{"formula": "Cs₂PbCl₂At₂", "sg": "I4/mmm, #139", "case": "uniaxial [110] strain of +2%, laterally clamped", "xc": "B3LYP", "calculated smallest direct gap [eV]": 3.453}
{"formula": "Ce₂Mn₂SiGe", "sg": "P4mm, #99", "xc": "PBEsol", "calculated band gap [eV]": 0.00}
{"formula": "CsRb₂ReO₄", "sg": "I4̄, #82", "case": "(001) biaxial strain, ε = +0.8%", "xc": "r2SCAN", "remark": "without LO-TO splitting", "top optical phonon [cm⁻¹]": 853}
{"formula": "Ga₂NP", "sg": "R3m, #160", "xc": "PBEsol", "remark": "without LO-TO splitting", "top optical phonon [cm⁻¹]": 618}
{"formula": "AlInSbBi", "sg": "Pmm2", "case": "-2.4% biaxial strain in the (010) plane, other dimensions held", "xc": "PBEsol", "energy relative to the unstrained cell [meV/atom]": 12.77, "mean in-plane stress, positive in tension [GPa]": -2.700}
{"formula": "Sr₂Li₂HfSe₅", "sg": "C2/m, #12", "xc": "PBEsol", "bulk modulus [GPa]": 43}
{"formula": "Ti₂Se", "sg": "P6₃/mmc, #194", "xc": "vdW-DF3-opt1", "energy of formation [eV per atom]": -0.79}
{"formula": "VHgBr₄", "sg": "C2/m, #12", "xc": "HSE06+D3(BJ)", "remark": "not the ground state; without LO-TO splitting", "top optical phonon [cm⁻¹]": 237}
{"formula": "Ga₃AlP₂N₂", "sg": "Amm2, #38", "xc": "r2SCAN", "density [g/cm³]": 4.427, "mean distance to the nearest neighbour [Å]": 2.073, "lattice constant a [Å]": 3.531, "lattice constant b [Å]": 7.017, "lattice constant c [Å]": 9.874, "mean distance from the N site to its 4 nearest neighbours [Å]": 2.029}
{"formula": "CsIn₄I₅", "sg": "I4/m, #87", "xc": "HISS+SOC", "calculated smallest direct gap [eV]": 2.537}
{"formula": "Ta₅VSn₆", "sg": "C2/m, #12", "xc": "GAM", "remark": "doubtful: it includes the strain energy of another functional's geometry", "energy of formation [eV per atom]": 0.25}
{"formula": "RuPt", "sg": "P4/mmm, #123", "case": "sheared by +6.75% between the [100] and [001] axes", "xc": "PET-OMAD-S (machine-learned potential)", "remark": "without LO-TO splitting", "top optical phonon [cm⁻¹]": 234}
{"formula": "Ca₂AlVO₆", "sg": "Fm3̄m, #225", "xc": "N12", "remark": "doubtful", "static permittivity": 73.2}
{"formula": "Zr₃N", "sg": "P6₃22, #182", "xc": "PBEsol", "volume [Å³ per atom]": 17.7}
{"formula": "AlCd", "sg": "P6̄m2, #187", "case": "superlattice, 1/1 stacking", "xc": "LDA", "volume [Å³ per atom]": 18.7}
{"formula": "CsVOBr3Cl", "sg": "P1", "xc": "r2SCAN", "density [g/cm³]": 3.604, "mean distance to the nearest neighbour [Å]": 2.326, "lattice constant a [Å]": 5.260, "lattice constant b [Å]": 6.554, "lattice constant c [Å]": 7.385, "mean distance from Cl to its nearest neighbour [Å]": 2.248}
{"formula": "beta-SrCN₂", "sg": "R3̄m, #166", "xc": "HSE06", "calculated band gap [eV]": 4.37}
{"formula": "TaV3C4", "sg": "Pm-3m", "xc": "BEEF-vdW", "bulk modulus [GPa]": 303}
{"formula": "La₄S₂TeSeH₄", "sg": "C2/m, #12", "case": "(001) biaxial strain, ε = +2.4%", "xc": "r2SCAN+D3(BJ)-ATM", "static permittivity": 16.1}
{"formula": "NbNiGa", "sg": "F4̄3m, #216", "xc": "LDA", "volume [Å³ per atom]": 14.9}
{"formula": "In₂GaAl₂Sb₅", "sg": "Imm2, #44", "xc": "PET-OMat-S (machine-learned potential)", "remark": "without LO-TO splitting", "top optical phonon [cm⁻¹]": 296}
{"formula": "Zr2ReRh", "sg": "P4/mmm", "xc": "AM05", "volume [Å³ per atom]": 17.2}
{"formula": "PbSn₄O₉", "sg": "C2, #5", "xc": "MACE-MPA-0 (machine-learned potential)", "energy of formation [eV per atom]": -1.61}
{"formula": "alpha-Al₄SiC₄", "xc": "PBEsol", "remark": "without LO-TO splitting", "top optical phonon [cm⁻¹]": 888}